- amorphous In-Ga-Zn oxide (In:Ga:Zn = 2:1:1), Ga atom (neighbours O at 1.78, 1.79 and 1.82 Å; H at 1.71 Å; nearest metal In at 3.14 Å; 1.71 Å from the defect) at an O vacancy holding one H (charge +1; as H on metal; the missing O was bonded to 3 In and 1 Ga; nearest metals In at 2.0 Å, Ga at 2.0 Å, In at 2.7 Å, In at 3.3 Å and Ga at 3.6 Å): HSE06 ΔSCF on r2SCAN geometries (remark: not checked against measurements; a learned potential made the glass; without the cell's charged background, about 0.2 eV higher per unit of positive charge) Ga 2p core-level binding energy shift relative to the Ga average in the defect-free film -0.05 eV
- amorphous In-Ga-Zn oxide (In:Ga:Zn = 2:1:2), Ga atom (neighbours O at 1.88, 1.88 and 1.90 Å; H at 1.57 Å; nearest metal In at 2.98 Å; 1.57 Å from the defect) at an O vacancy holding one H (charge +1; as H on metal; the missing O was bonded to 3 In and 1 Ga; nearest metals Ga at 1.8 Å, In at 2.4 Å, In at 2.5 Å, In at 2.5 Å and Ga at 3.6 Å): r2SCAN ΔSCF (remark: not checked against measurements; a learned potential made the glass; without the cell's charged background, about 0.2 eV higher per unit of positive charge) Ga 2p core-level binding energy shift relative to the Ga average in the defect-free film 0.33 eV
- low-density a-InGaZnO4 (ρ = 5.53 g/cm³), Ga atom (neighbours O at 1.83, 1.84, 1.85 and 1.88 Å; nearest metal Ga at 3.06 Å; 2.33 Å from the defect) at interstitial H (charge +1; as a hydroxyl; nearest metals Ga at 2.3 Å, In at 2.8 Å, In at 2.9 Å, In at 3.2 Å and In at 3.3 Å): LAK ΔSCF on r2SCAN geometries (remark: not checked against measurements; a learned potential made the glass; without the cell's charged background, about 0.2 eV higher per unit of positive charge) Ga 2p core-level binding energy shift relative to the Ga average in the defect-free film 0.24 eV
- beta-gallium(III) oxide (space group No. 12), (V(O)–V(O)) defect complex, charge 0, on the O site with 3 Ga at 1.84 to 1.94 Å, atom: Ga with 3 O at 1.89 to 1.93 Å and 1 Ga at 2.49 Å, 1.6 Å from the defect: HSE06 ΔSCF on r2SCAN geometries (remark: such values missed their lab check, which had only other elements) Ga 2p core-level shift relative to the same site in the perfect crystal -0.35 eV, ΔEB(Ga 2p) relative to the perfect-crystal Ga site average -0.31 eV
- amorphous In-Ga-Zn-O (In:Ga:Zn = 1:3:6), Ga atom (neighbours O at 1.82, 1.84, 1.85 and 1.89 Å; nearest metal Zn at 2.85 Å; 2.38 Å from the defect) at interstitial H (charge +1; as a hydroxyl; nearest metals Ga at 2.4 Å, Zn at 2.4 Å, Ga at 2.6 Å, In at 2.9 Å and Ga at 3.1 Å): HSE06 ΔSCF on r2SCAN geometries (remark: not checked against measurements; a learned potential made the glass; without the cell's charged background, about 0.2 eV higher per unit of positive charge) Ga 2p core-level binding energy shift relative to the Ga average in the defect-free film 0.04 eV
- CuAu-I ordered InGaAs2 (space group No. 115), As(In) center, In and Ga in alternate (001) planes (the real alloy is mostly random), charge +2, atom: Ga with 4 As at 2.45 to 2.57 Å, 4.2 Å from the defect: HSE06 ΔSCF on r2SCAN geometries (remark: such values missed their lab check, which had only other elements; one k-point can split like atoms by about 0.3 eV) EB(Ga 2p) − EB(Ga 2p, perfect crystal) 0.50 eV
- amorphous In-Ga-Zn-O (In:Ga:Zn = 2:2:1), Ga atom (neighbours O at 1.82, 1.82, 1.85 and 1.96 Å; nearest metal Ga at 3.17 Å), defect-free, melt-quenched sample 5: HSE06 ΔSCF on r2SCAN geometries (remark: not checked against measurements; a learned potential made the glass) Ga 2p core-level binding energy shift relative to the Ga average in the defect-free film -0.13 eV
- a-Ga-Zn-O (cation ratio Ga:Zn = 2:1), metal with a share of the trapped electrons at an O vacancy (charge 0): LAK ΔSCF on r2SCAN geometries (remark: not checked against measurements; a learned potential made the glass; some sites include a lasting rearrangement of the glass) site-averaged Ga 2p CLS (11 Ga sites, site BE minus mean Ga BE in the defect-free film) -0.61 eV, lowest shift in Ga 2p core-electron binding energy (ΔCEBE) among 11 gallium sites, measured from the gallium mean in the defect-free film -1.38 eV, maximum ΔEB(Ga 2p) over 11 Ga-occupied sites, referenced to the mean for Ga in the defect-free film -0.14 eV, 1σ spread of the Ga 2p core-level binding-energy shift over 11 sites where that atom is Ga 0.44 eV, ΔEB(Ga 2p) relative to the Ga average in the defect-free film (mean of the 8 sites coordinated to 3 O) -0.48 eV, ΔEB(Ga 2p) relative to the Ga average in the defect-free film (mean of the 3 sites coordinated to 4 O) -0.95 eV
- a-In-Ga-O (cation ratio In:Ga = 1:2), Ga atom (with a share of the trapped electrons; neighbours O at 1.87, 1.87 and 1.89 Å; nearest metal In at 2.49 Å; 1.61 Å from the defect) at an O vacancy (charge 0; the missing O was bonded to 1 In and 2 Ga; nearest metals Ga at 1.6 Å, Ga at 1.8 Å, In at 2.2 Å, Ga at 3.2 Å and Ga at 3.5 Å): r2SCAN ΔSCF (remark: not checked against measurements; a learned potential made the glass) Ga 2p core-level binding energy shift relative to the Ga average in the defect-free film -0.01 eV
- SiO2 on the polar faces of GaN, Ga atom (bonded to 4 N at 1.84 to 1.97 Å; 1.8 Å from the defect's centre; 1.5 Å into the GaN from the interface at the N face (000-1) of GaN) at an N dangling bond (backed by three Ga) (charge -1; 1.0 Å into the GaN from the interface at the N face (000-1) of GaN) in a stack: PBEsol ΔSCF on HSE06 geometries (remark: atoms' shifts narrowly missed their lab check; one small model of the interface) Ga 2p core-level shift relative to the mean binding energy inside defect-free GaN -0.95 eV, initial-state term of the Ga 2p XPS chemical shift, measured from the mean peak position within the GaN layer of the defect-free model -1.04 eV, contribution of final-state effects to the gallium 2p XPS peak shift from the mean position inside the GaN without the defect 0.09 eV
- amorphous In-Ga-Zn-O (In:Ga:Zn = 1:4:1), Ga atom (with a share of the trapped electrons; neighbours O at 1.91, 1.94, 1.96 and 2.17 Å; nearest metal Ga at 2.96 Å; 1.65 Å from the defect) at an O vacancy (charge 0; the missing O was bonded to 3 Ga; nearest metals Ga at 1.5 Å, Ga at 1.7 Å, Ga at 2.3 Å, Ga at 3.1 Å and Zn at 3.1 Å): HSE06 ΔSCF on r2SCAN geometries (remark: not checked against measurements; a learned potential made the glass) Ga 2p core-level binding energy shift relative to the Ga average in the defect-free film -0.15 eV
- amorphous In-Ga-Zn-O (In:Ga:Zn = 2:3:1), Ga atom (neighbours O at 1.84, 1.90 and 1.91 Å; H at 1.53 Å; nearest metal Ga at 2.87 Å; 1.53 Å from the defect) at an O vacancy holding one H (charge -1; as H on metal; the missing O was bonded to 1 In, 2 Ga and 1 Zn; nearest metals Zn at 1.5 Å, Ga at 1.8 Å, Ga at 2.1 Å, Zn at 2.6 Å and In at 3.6 Å): r2SCAN ΔSCF (remark: not checked against measurements; a learned potential made the glass; metals trap two of the electrons, and in HSE06 such forms are almost never as stable as charge +1; without the cell's charged background, about 0.2 eV higher per unit of positive charge) Ga 2p core-level binding energy shift relative to the Ga average in the defect-free film -0.02 eV